## rhombohedral intermetallic Sc4RuInGa2 (R-3m), neutral antisite In on the Sc sublattice (8-fold site), 32-atom supercell, referenced to the pure elements
PET-MAD-S 1.6 (machine-learned potential) results
formation energy E_f: 1.2 eV

## triclinic SrAu2SiTe3Se (P1)
r2SCAN meta-GGA results
directionally averaged hole effective mass (harmonic mean): 0.619 m_0
Voigt–Reuss–Hill shear modulus: 9.03 GPa
Hill Young's modulus EH: 23.92 GPa
Voigt-Reuss-Hill Poisson ratio ν_VRH: 0.324
polycrystalline longitudinal elastic wave velocity vl: 2.327 km s⁻¹

## monoclinic intermetallic Sc3Pd2Zn7 (C2/m)
N12 results
DOS near EF (about ±0.4 eV): 0.780 states/eV per atom

## L12 Fe3Ga, Pt atom occupying a Fe lattice site, 16.7% Pt doping
r2SCAN meta-GGA results
doped-site bond distance d_avg, averaged over the 12 nearest neighbours: 2.627 Å
per-atom volume change ΔV/V0: 6.041 %

## rhombohedral Cs3AlGa2Bi3H3 (R3)
r2SCAN meta-GGA results
electron band mass: 0.03 m_0

## CsHgBiF6 (P312), neutral F vacancy, 27-atom cell
DFT-LDA results
total magnetic moment per cell: 1 μB

## monoclinic Ta4NbMo2C7 (tantalum niobium molybdenum carbide) (Cm), Mn atom occupying a Mo lattice site (site 1 of 2), substituted fraction x = 1/6
r²SCAN+rVV10 results
ΔE_sub: 0.1 eV

## hexagonal intermetallic TiV2(10-10) surface (P63/mmc), slab thickness = 8.7 Å
DFT (PBEsol) results
E_vac − EF: 4.1 eV

## monoclinic intermetallic Au5In9Sn (Cm), Pd atom occupying an Au lattice site (site 1 of 5), substituted fraction x = 1/15
MACE-MPA-0 (machine-learned potential) results
ΔE_sub: -0.5 eV

## Hg2TeBr3 (P21/c), neutral Hg vacancy (4-fold site), 24-atom cell, from the pure elements
DFT-LDA results
remark: doubtful: it includes the strain energy of another functional's geometry
formation energy E_f: 1.7 eV

## rhombohedral intermetallic Sc4RhPd2Au(10-10) surface (R-3m), slab thickness = 6.7 Å
PET-OMAD-S (machine-learned potential) results
E_surf: 1.4 J/m^2

## tetragonal intermetallic CaAg2Ga2(100) surface (P4/nmm), slab thickness = 8.6 Å
GAM results
remark: doubtful: it includes the strain energy of another functional's geometry
E_surf: 0.6 J/m^2

## monoclinic BaCrSeO6 (C2), neutral O self-interstitial, 27-atom supercell, referenced to the pure elements
r2SCAN meta-GGA results
formation energy E_f: 0.9 eV

## orthorhombic intermetallic BaMgAg (Pnma), Li atom occupying a Mg lattice site, substituted fraction x = 1/8
MS0 results
remark: doubtful: it includes the strain energy of another functional's geometry
ΔE_sub: 0.1 eV

## tetragonal intermetallic TaW2 (I4/mmm), neutral interstitial N atom, W-rich case, periodic cell with 27 atoms
rev-vdW-DF2 results
remark: doubtful: it includes the strain energy of another functional's geometry
formation energy E_f: -1.4 eV

## trigonal Nb2Si3C5 (P3m1), neutral C-site vacancy (site 2 of 5), calculated in a cell of 40 atoms
vdW-DF-C09 results
DOS near EF (about ±0.4 eV): 0.366 states/eV per atom